Computed values

GGA-PBEsol predicts that a neutral Cu vacancy (next to 9 Cu and 3 Si) in Cu5Si in P-62m (36-atom cell, Si-rich) has a formation energy of 0.85 eV. LDA predicts that a neutral Sc-on-Cr antisite in ScWCr4 in F-43m (24-atom cell, from the pure elements) (remark: doubtful: it includes the strain energy of another functional's geometry) has a formation energy of 1.11 eV. LDA predicts that a neutral V(Mg) center in K₂MgCl₂I₂ in #139 (vs. pure elements, 35 atoms/cell) (remark: doubtful: it includes the strain energy of another functional's geometry) has a formation energy of 5.62 eV. TM gives a neutral In-on-Pt antisite in Sc4PtIn3 in P4/mmm (32-atom cell, from the pure elements) (remark: doubtful: it includes the strain energy of another functional's geometry) a formation energy of 1.53 eV. r²SCAN+rVV10 gives a neutral V(Ni) center in Sc₄Pd₂NiZn in #166 (vs. pure elements, 32 atoms/cell) a formation energy of 1.28 eV. optB88-vdW gives a neutral Ga(Al) center (site 2 of 3) in GaAl₅Sb₆ in #146 (vs. pure elements, 48 atoms/cell) (remark: doubtful: it includes the strain energy of another functional's geometry) a formation energy of 0.30 eV. BEEF-vdW gives a neutral V(O) center (next to 1 Hf and 2 Sn) in HfSnO₄ in #119 (vs. pure elements, 30 atoms/cell) a formation energy of 4.20 eV. r²SCAN gives a neutral Pt(Zr) center in MgZr₂Pt₂ in #127 (vs. pure elements, 30 atoms/cell) a formation energy of 1.34 eV. r²SCAN predicts that a neutral Gaᵢ center in InGa₇P₂As₆ in #35 (vs. pure elements, 32 atoms/cell) has a formation energy of 3.47 eV. r²SCAN gives a neutral Ga(P) center (site 1 of 4) in Ga₅Al₂P₄Sb₃ in #8 (vs. pure elements, 42 atoms/cell) a formation energy of 2.20 eV. GGA-PBEsol predicts that a neutral V(Ge) center (next to 3 Mo, 5 Si and 2 W) in WMo₂Ge₃Si₃ in #8 (vs. pure elements, 27 atoms/cell) has a formation energy of 2.59 eV. r²SCAN+D3(BJ)-ATM predicts that a neutral Os-on-I antisite (site 4 of 5) in La6OsI10 in P-1 (34-atom cell, from the pure elements) (remark: doubtful: it includes the strain energy of another functional's geometry) has a formation energy of 5.48 eV. WC gives a neutral Coᵢ center in CoAl₂ in #123 (24-atom supercell, Al-rich conditions) (remark: doubtful: it includes the strain energy of another functional's geometry) a formation energy of 0.56 eV. HSE06+D3(BJ) predicts that a neutral V(W) center (site 2 of 2) in TaW₂MoSe₈ in #8 (vs. pure elements, 24 atoms/cell) (remark: doubtful: it includes the strain energy of another functional's geometry) has a formation energy of 4.18 eV. r²SCAN+rVV10 predicts that a neutral V(S) center (site 5 of 5) in Nb₂W₂S₅Se₃ in #8 (vs. pure elements, 24 atoms/cell) has a formation energy of 2.75 eV. PET-OMat-S (machine-learned potential) predicts that a neutral V(Cu) center in Mg₂IrCuO₆ in #146 (vs. pure elements, 40 atoms/cell) has a formation energy of 2.47 eV. PET-OMAD-S (machine-learned potential) predicts that a neutral Ru vacancy in RuRh2Pt6 in C2/m (36-atom cell, from the pure elements) has a formation energy of 0.80 eV. GGA-PBEsol predicts that a neutral Au vacancy (next to 8 Au and 4 Cu) in Au5Ag2Cu in C2/m (32-atom cell, from the pure elements) has a formation energy of 0.71 eV. MS-PBEl gives a neutral Ag-on-Zr antisite in MgZrPdAg in F-43m (32-atom cell, from the pure elements) (remark: doubtful: it includes the strain energy of another functional's geometry) a formation energy of 0.98 eV. GGA-PBEsol gives a neutral V(S) center (4-fold site) in CsPS₃ in #71 (vs. pure elements, 40 atoms/cell) a formation energy of 0.90 eV. LDA predicts that a neutral V(O) center (3-fold site) in Na₂ScCrO₄ in #10 (vs. pure elements, 32 atoms/cell) (remark: doubtful: it includes the strain energy of another functional's geometry) has a formation energy of 6.08 eV. MACE-MPA-0 (machine-learned potential) gives a neutral V(S) center (next to 1 Sn and 2 Th) in Rb₂ThSnS₄ in #10 (vs. pure elements, 32 atoms/cell) a formation energy of 4.02 eV. BLYP gives a neutral Hᵢ center in Ag₂Cr₃TaS₈ in #10 (vs. pure elements, 28 atoms/cell) (remark: not the ground state; doubtful: it includes the strain energy of another functional's geometry) a formation energy of 2.39 eV. MACE-MPA-0 (machine-learned potential) gives a neutral Hg-on-S antisite in HgZn3STe3 in P3m1 (32-atom cell, from the pure elements) a formation energy of 2.10 eV.